Calculated properties

At the DD-PBE0 on HSE06 geometries level, interstitial N in monoclinic HfO2 [P21/c] (charge 0, spin 1/2, about C1 symmetry, nucleus: O with 3 Hf at 2.04 to 2.16 Å, 2.5 Å from the atom with the most spin) shows a ¹⁷O isotropic hyperfine coupling constant of -14.6 MHz, an anisotropic part b of the ¹⁷O hyperfine interaction (A∥ = a_iso + 2b) of -9.14 MHz, a C_Q(¹⁷O) of 0.90 MHz and a Voronoi atomic spin population ρ of 0.052 electrons.
According to r2SCAN on HSE06 geometries, the As-As pair (As_Si–As_Si) in quartz (silicon dioxide) [No. 154] (charge +1, spin 1/2, about C1 symmetry, nucleus: O with 1 Si at 1.64 Å and 1 As at 1.72 Å, 1.72 Å from the atom with the most spin) (remark: this charge is never the stable one; in a test radical the isotropic part was over 25% off the all-electron value) has a ¹⁷O isotropic hyperfine coupling constant of -83.3 MHz and an anisotropic part b of the ¹⁷O hyperfine interaction (A∥ = a_iso + 2b) of -8.39 MHz.
At the HSE06 level, interstitial N in alpha-Al2O3 [R-3c] (charge 0, spin 1/2, about C1 symmetry, nucleus: O with 1 N at 1.31 Å and 1 Al at 1.72 Å, 1.31 Å from the atom with the most spin) shows a ¹⁷O isotropic hyperfine coupling constant of -38.3 MHz, an anisotropic part b of the ¹⁷O hyperfine interaction (A∥ = a_iso + 2b) of -68.3 MHz, a C_Q(¹⁷O) of 11.1 MHz, a η_Q of 0.79, a Voronoi atomic spin population ρ of 0.367 electrons and a l = 0 projected spin population in the atom's PAW sphere of 0.007 electrons.